First-principles data

compound, symmetry, case, method, result
Na3Np3PuS8, #166, -, r2SCAN, local magnetic moment on Np 3.51 Bohr magnetons; local magnetic moment on Pu 4.55 Bohr magnetons
C18H13Br3N2O, #2, -, r²SCAN+rVV10 shifted to the HSE06 gap, n(589 nm) at 27° from c 1.68; index of refraction at 28° to the b-axis for a wavelength of 589 nm 1.92; index of refraction at 589 nm along a principal axis tilted 39° from a 2.17
LaO4Sb, #14, Mössbauer signal from 121Sb nuclei, r2SCAN, antimony isomer shift referenced to InSb 7.99 mm/s; quadrupole coupling eQV_zz at the Sb site -1.61 mm/s; EFG V_zz (Sb) 3.67 ×10²¹ V/m²; Sb quadrupolar asymmetry parameter η_Q 0.82
GaRh3Y3, #63, -, r2SCAN, closest Rh–Ga contact distance 2.52 Å; closest Rh–Rh contact distance 2.75 Å; closest Y–Rh contact distance 2.86 Å